Calculated properties

compound	symmetry	theory	result
GdMgAu	P-62m	DFT-r2SCAN	D(E$_F$) 0.69 per eV per atom
ScCoSn4	I4/mcm	DFT-r2SCAN	electric field gradient V$_{zz}$ at Sc -3.21 ×10²¹ V/m²; EFG asymmetry (Sc) 0.00; Sc quadrupolar coupling constant C$_Q$ (absolute value) 17.1 MHz; highest pure quadrupole resonance frequency of scandium 3.66 MHz; electric field gradient V$_{zz}$ at Co -2.63 ×10²¹ V/m²; EFG asymmetry (Co) 0.00
UO3	P212121	DFT-r2SCAN	electron effective mass 36.00 m0
MgNbCo2	P4/mmm	DFT-r2SCAN	average interband ε₂ between 800 and 2500 nm 23
Ba$_2$K$_2$Se$_6$U	C2/m	r2SCAN+rVV10	mean Bader basin volume V$_{Bader}$ of K 22.9 Å3; mean Bader basin volume V$_{Bader}$ of Ba 28.6 Å3; mean Bader basin volume V$_{Bader}$ of U 18.9 Å3; mean Bader basin volume V$_{Bader}$ of Se 42.4 Å3
Eu$_2$Ga$_3$Ir	P6$_3$/mmc	DFT-r2SCAN	absorption cross section per unit volume of a small sphere in water from 400 to 700 nm 15 μm²/μm³; absorption cross section per unit volume of a small sphere in water from 700 to 1350 nm 5.6 μm²/μm³
B$_3$Eu$_4$LiN$_6$	Im-3m	DFT-HSE06	calculated band gap E$_g$ 0.75 eV
BiIn$_4$Sn$_5$	P4/mmm	DFT-r2SCAN	hyperbolic spectral bandwidth Δ(ħω) 0.00 eV; average interband ε₂ between 800 and 2500 nm 73
Ca$_2$O$_9$P$_2$Ti	Cc	DFT-r2SCAN	K$_0$ 108 GPa
CrFe$_6$Ge	Pm-3	DFT-r2SCAN	Bader partial charge averaged over Cr sites 0.44 e; Bader partial charge averaged over Fe sites 0.01 e; Bader partial charge averaged over Ge sites -0.51 e
Bi2WO6	C2/m	DFT-r2SCAN	effective electron mass in the b direction 1.2 m0; electron mass parallel to the c-axis 2.2 m0; m$_e$* (⊥ bc) 8.1 m0
Rb$_3$S$_3$Sb	P2$_1$3	r2SCAN+rVV10	dE_g/dP 14.2 meV/GPa; calculated band gap volume deformation potential -0.24 eV; calculated a$_V$ (lowest direct gap) -0.33 eV; bulk modulus 17.2 GPa
CaS$_4$Y$_2$	Pnma	r2SCAN shifted to the HSE06 gap	refractive index in the long-wavelength limit 2.34; high-frequency dielectric constant 5.49; index of refraction at 589 nm 2.47; long-wavelength birefringence 0.071; birefringence (λ = 589 nm) 0.089; E$_{onset}$ (direct absorption, α = 1/μm) 3.24 eV
Ni7Au	Fm-3m	DFT-r2SCAN	magnetic moment 0.63 Bohr magnetons per atom
CIrRu$_2$Y	P4/mmm	DFT-r2SCAN	ρλ along the worst axis 17.6 ×10⁻¹⁶ Ω m²
CaLi$_4$N$_2$	I4$_1$/amd	r2SCAN with spin–orbit coupling	magnitude of the valence-band spin splitting 0.00 meV; linear spin-splitting coefficient for holes 0.00 eV Å; magnitude of the conduction-band spin splitting 0.00 meV; linear spin-splitting coefficient of the conduction band 0.00 eV Å
Nb3Ru3Ge2Si	P31m	DFT-r2SCAN	absorption cross section per unit volume of a small sphere in water from 400 to 700 nm 9.4 μm²/μm³; absorption cross section per unit volume of a small sphere in water from 700 to 1350 nm 3.8 μm²/μm³
Al$_2$CuNi$_3$Ti$_2$	P3m1	DFT-r2SCAN	N_3d(E$_F$) of Ti in states/(eV·Ti atom) 0.68; N_3d(E$_F$) of Ni in states/(eV·Ni atom) 0.23; N_3d(E$_F$) of Cu in states/(eV·Cu atom) 0.068; N_3p(E$_F$) of Al in states/(eV·Al atom) 0.23
MnSnTe$_2$	R-3m	r2SCAN+rVV10	calculated band gap with SOC 0.00 eV
Ba$_3$InRh$_3$	Cmcm	DFT-r2SCAN	elastic constant C$_{44}$ 17.7 GPa; elastic constant C$_{55}$ 18.3 GPa; elastic constant C$_{66}$ 17.8 GPa
I$_6$LiTi$_2$	P-1	r2SCAN+U+rVV10	NN Ti–I separation 2.70 Å; NN Li–I separation 2.84 Å
Rb3BiU3Se8	R-3m	r2SCAN+rVV10	Bi quadrupolar coupling constant C$_Q$ (absolute value) 146 MHz; highest pure quadrupole resonance frequency of bismuth 24.3 MHz
Sm$_3$Zn$_{11}$	Immm	DFT-r2SCAN	elastic constant C$_{11}$ 163 GPa; elastic constant C$_{12}$ 65.3 GPa; elastic constant C$_{13}$ 25.7 GPa; elastic constant C$_{22}$ 112 GPa; elastic constant C$_{23}$ 65.9 GPa; elastic constant C$_{33}$ 146 GPa
MnVWO6	P-1	r2SCAN+U	elastic constant C$_{24}$ 7.5 GPa; elastic constant C$_{25}$ -0.9 GPa; elastic constant C$_{26}$ -1.3 GPa; elastic constant C$_{34}$ 4.0 GPa; elastic constant C$_{35}$ -1.0 GPa; elastic constant C$_{36}$ -1.6 GPa
In4GaSn5	Cmmm	DFT-r2SCAN	hyperbolic spectral bandwidth Δ(ħω) 0.00 eV; average interband ε₂ between 800 and 2500 nm 61
CoO$_5$Sr$_3$	I4/mcm	r2SCAN+U	occupation n_3d per Co atom 6.7; VBM-referenced center of mass of the occupied Co 3d partial DOS -5.81 eV; occupation n_2p per O atom 5.2; VBM-referenced center of mass of the occupied O 2p partial DOS -2.40 eV
AgFHO	P2$_1$2$_1$2$_1$	DFT-r2SCAN	occupation n_4d per Ag atom 9.4; VBM-referenced center of mass of the occupied Ag 4d partial DOS -2.96 eV; occupation n_2p per O atom 5.0; VBM-referenced center of mass of the occupied O 2p partial DOS -4.46 eV; occupation n_1s per H atom 0.3; VBM-referenced center of mass of the occupied H 1s partial DOS -6.88 eV
NbSe$_4$Zr$_2$	C2/m	DFT-r2SCAN	magnetic moment 0.00 Bohr magnetons per atom
CaZr2H7	I4mm	DFT-r2SCAN	Bader partial charge averaged over Ca sites 1.45 e; Bader partial charge averaged over Zr sites 1.76 e; Bader partial charge averaged over H sites -0.71 e
Al$_4$CuRh$_3$	Pmmm	DFT-r2SCAN	R at λ = 450 nm 42 %; R at λ = 550 nm 53 %; R at λ = 633 nm 60 %; R at λ = 650 nm 61 %
C20H8NiS12	P-1	r2SCAN+rVV10	NN C–H separation 1.08 Å; smallest carbon–carbon separation d$_{min}$ 1.36 Å; NN C–S separation 1.70 Å; NN Ni–S separation 2.15 Å
AuSb$_2$Ti$_6$	P-62m	DFT-r2SCAN	atomic volume 18.4 Å^3/atom